{"compound": "Sr2Co4CuSb3", "space_group": "P-4m2, tetragonal", "system": "keeping the Sr2Rh4CuSb3 lattice", "method": "DFT-PBEsol", "net moment [μB per atom]": 0.3}
{"compound": "Y4Rh2Co2BC", "space_group": "I4/mmm, tetragonal", "system": "-0.5% strain applied along the [001] axis", "method": "DFT-HSE06", "net moment [μB per atom]": 0.3}